DFT results

Cu at the Σ3(110) twist GB in bcc Mo, substitutional at Mo site, 1.19 solute atoms/nm² by r2SCAN + Landauer transport (remark: this method missed its lab check on pure metals' clean boundaries; may not be converged) → change in specific resistance relative to the clean grain boundary 0.062 fΩ m², specific resistance 0.822 fΩ m², average probability of electron reflection 48.8 %, G/A (Landauer) 0.5930 ×10¹⁵ S/m²
Ag solutes at the symmetric Σ11 (332)[1$\bar{1}$0] tilt boundary in fcc Cu, substitutional at Cu site, 3.34 solute atoms/nm² by LAK + Landauer transport (remark: the same calculation in r2SCAN missed its lab check on pure metals' clean boundaries; may not be converged) → change in specific resistance relative to the clean grain boundary 0.015 fΩ m², specific resistance 0.202 fΩ m², average probability of electron reflection 18.4 %, G/A (Landauer) 0.9142 ×10¹⁵ S/m²
interstitial C solute at the asymmetric Σ75 CSL boundary (3 $\bar{4}$ 0)/(2 $\bar{1}$1 10) (misorientation angle 52.2°) in CsCl-structure RuAl, site ranked 1 of 125 by stability with a machine-learned interatomic potential (1 = most stable), 0.75 solute atoms/nm² by r2SCAN + Landauer transport (remark: this method missed its lab check on pure metals' clean boundaries) → change in specific resistance relative to the clean grain boundary 0.184 fΩ m², specific resistance 1.52 fΩ m², average reflection probability R for electrons incident from the (3 $\bar{4}$ 0) grain 67.4 %, average reflection probability R for electrons incident from the (2 $\bar{1}$1 10) grain 67.5 %, G/A (Landauer) 0.4426 ×10¹⁵ S/m²
Cl at the symmetric tilt GB in hcp Ru with boundary plane (11$\bar{2}$1) and tilt axis [1$\bar{1}$00], substitutional at Ru site, 2.39 solute atoms/nm² by PBEsol + Landauer transport (remark: the same calculation in r2SCAN missed its lab check on pure metals' clean boundaries) → change in specific resistance relative to the clean grain boundary 0.173 fΩ m², specific resistance 0.571 fΩ m², average probability of electron reflection 47.1 %, G/A (Landauer) 0.8253 ×10¹⁵ S/m²
copper at a Σ3 (112)[1$\bar{1}$0] symmetrical tilt grain boundary in face-centered cubic iridium, substitutional at Ir site, 2.76 solute atoms/nm² by LAK + Landauer transport (remark: the same calculation in r2SCAN missed its lab check on pure metals' clean boundaries; may not be converged) → change in specific resistance relative to the clean grain boundary 0.172 fΩ m², specific resistance 0.775 fΩ m², average probability of electron reflection 60.4 %, G/A (Landauer) 0.7802 ×10¹⁵ S/m²
Co solute at the fcc Rh Σ5 (001) twist boundary, substitutional at Rh site, 2.77 solute atoms/nm² by LDA + Landauer transport (remark: the same calculation in r2SCAN missed its lab check on pure metals' clean boundaries; what a magnetic solute adds depends strongly on the functional; may not be converged) → change in specific resistance relative to the clean grain boundary 0.043 fΩ m², specific resistance 0.463 fΩ m², average probability of electron reflection 52.3 %, G/A (Landauer) 1.130 ×10¹⁵ S/m²
hydrogen incorporated interstitially at the boundary between (113) twins in the C54 phase of TiSi$_2$, areal solute density 1.4 atoms/nm², lattice parameters ordered a < b < c by r2SCAN + Landauer transport (remark: this method missed its lab check on pure metals' clean boundaries; may not be converged) → change in specific resistance relative to the clean grain boundary 0.060 fΩ m², specific resistance 1.74 fΩ m², average probability of electron reflection 51.1 %, G/A (Landauer) 0.2942 ×10¹⁵ S/m²
interstitial N at the Σ3 (112)[1-10] symmetric tilt grain boundary in CsCl-type NiAl, 2.49 solute atoms per nm² by PBEsol + Landauer transport (remark: the same calculation in r2SCAN missed its lab check on pure metals' clean boundaries) → change in specific resistance relative to the clean grain boundary 0.404 fΩ m², specific resistance 0.685 fΩ m², average probability of electron reflection 41.8 %, G/A (Landauer) 0.6112 ×10¹⁵ S/m²